Compound & Space group & Case & Theory & Remark & Result & expt. \\
\hline
AgAuIn4 & P-6m2 & 1 + 1 superlattice & r²SCAN+SOC & - & density of states within about 0.4 eV of the Fermi level 0.342 states/eV per atom & - \\
LiMgIr₄Sn₄ & Pmm2 & superlattice period 1 + 1 & DFT (PBEsol) & - & formation energy -0.30 eV per atom & - \\
Co₂C & Pnnm & - & HSE06 hybrid DFT & - & calculated band gap 0.00 eV & - \\
YZrNi2Al & Imm2 & - & DFT (PBEsol) & - & density of states within about 0.4 eV of the Fermi level 0.912 states/eV per atom & - \\
In₂Cu₅Ir₅ & P2/m & superlattice period 1 + 1 & MACE-MPA-0 (machine-learned potential) & - & shear modulus (Hill average) 45.74 GPa; Young's modulus (Hill average) 125.5 GPa; Poisson's ratio (Hill average) 0.372; longitudinal speed of sound in a polycrystal 3.973 km/s; transverse speed of sound in a polycrystal 1.796 km/s; elastic Debye temperature 246.0 K & - \\
KNaPo & P4/nmm & - & PET-MAD-S 1.6 (machine-learned potential) & - & formation energy -1.09 eV per atom & - \\
Ta₂Te₂Se₃S₃ & C2 & superlattice period 2 + 2 & HSE12 & - & density of states within about 0.4 eV of the Fermi level 0.225 states/eV per atom & - \\
CsBaSb & P4/nmm & - & DFT (PBEsol) & - & volume 50.3 Å³ per atom & - \\
Mg3Cd3SeSTe4 & Cm & 1 + 1 superlattice & HSE06 hybrid DFT & - & density 4.575 g/cm³; mean distance to the nearest neighbour 2.668 Å; lattice constant a 19.20 Å; lattice constant b 4.485 Å; lattice constant c 8.943 Å; β of the conventional cell 103.5 ° & - \\
ZrNbFe & Pmmn & superlattice period 2 + 2 & MACE-MPA-0 (machine-learned potential) & - & shear modulus (Hill average) 23.56 GPa; Young's modulus (Hill average) 67.37 GPa; Poisson's ratio (Hill average) 0.429; longitudinal speed of sound in a polycrystal 4.936 km/s; transverse speed of sound in a polycrystal 1.735 km/s; elastic Debye temperature 228.5 K & - \\
Ga₄P₂SbAs & Cm & superlattice period 1 + 1 & AM05 & - & volume 23.2 Å³ per atom & - \\
Rh2AlIn & P-3m1 & 3 + 3 superlattice & r2SCAN meta-GGA & - & formation energy -0.79 eV per atom & - \\
CaPtSi & P4/nmm & - & PET-OMat-S (machine-learned potential) & - & elastic constant C11 95.29 GPa; elastic constant C12 3.09 GPa; elastic constant C13 54.19 GPa; elastic constant C33 85.84 GPa; elastic constant C44 42.10 GPa; highest zone-centre vibration of the computed cell 271.9 cm⁻¹ & - \\
TaNb3Co2Ni2 & I4mm & 1 + 1 superlattice & r2SCAN meta-GGA & - & formation energy -0.04 eV per atom & - \\
NaTmS₂ & R3̄m & - & rMS-RPBEl & - & magnetic moment 0.50 μB per atom & - \\
AgAuAl2 & Pm & 1 + 1 superlattice & DFT (PBEsol) & - & volume 16.7 Å³ per atom & - \\
LuLa₃O & Pm3̄m & - & HSE06 hybrid DFT & - & calculated band gap 0.00 eV & - \\
bct Sn & I4/mmm & - & PET-OMat-S (machine-learned potential) & doubtful: it relaxed to a cell whose proportions differ from the given one's by over 8% & elastic constant C44 4.00 GPa; Poisson's ratio (Hill average) 0.429 & Sn (beta (white tin), I41/amd): Poisson's ratio 0.33 \\
Sr₂Ag₂Pd₂ZnGe₃ & P4̄m2 & superlattice period 1 + 1 & vdW-DF3-opt1 & - & density of states within about 0.4 eV of the Fermi level 0.448 states/eV per atom & - \\
Nb3Te & Pm-3n & - & N12 & - & calculated band gap 0.00 eV & band gap 0 eV (A15, a metal, no gap) \\
Hf₂Ru & P4/mmm & - & rSCAN & - & density of states within about 0.4 eV of the Fermi level 0.679 states/eV per atom & - \\
Ag3Pt & Pm-3m & - & HSE12s & - & calculated band gap 0.00 eV & - \\
hexagonal NbB₂ & - & - & r²SCAN+SOC & - & formation energy -0.76 eV per atom & formation enthalpy -59 kcal/mol (298 K) \\
SnSeS & P3m1 & superlattice period 4 + 4 & MVS & - & electron effective mass 0.40 electron masses & - \\
ZnSiSbAs & C2 & superlattice period 3 + 3 & DFT (PBEsol) & - & formation energy -0.03 eV per atom & - \\
Sc₆HfZr & Pm & superlattice period 1 + 1 & DFT (PBEsol) & - & formation energy 0.00 eV per atom & - \\
AuAlZn & P4/nmm & superlattice period 3 + 3 & r2SCAN meta-GGA & - & volume 18.1 Å³ per atom & - \\
CrHfC₂ & I4₁/amd & - & SevenNet-l3i5 (machine-learned potential) & - & formation energy -0.25 eV per atom & - \\
CrMoB & P4/nbm & 2 + 2 superlattice & HSE06 hybrid DFT & - & calculated band gap 0.00 eV & - \\
ZnCdGa₂O₅ & R3m & superlattice period 2 + 2 & MACE-MPA-0 (machine-learned potential) & - & formation energy -1.64 eV per atom & - \\
Eu₂Li₂Te₂HF & P2₁/m & superlattice period 2 + 2 & r2SCAN meta-GGA & - & shear modulus (Hill average) 26.25 GPa; Young's modulus (Hill average) 64.55 GPa; largest spin moment on one atom 6.831 μB; Poisson's ratio (Hill average) 0.230; longitudinal speed of sound in a polycrystal 3.598 km/s; transverse speed of sound in a polycrystal 2.131 km/s & - \\
Rh₄Co₂Al₃Pt₃ & Cmmm & superlattice period 1 + 1 & DFT (PBEsol) & - & magnetic moment 0.35 μB per atom & - \\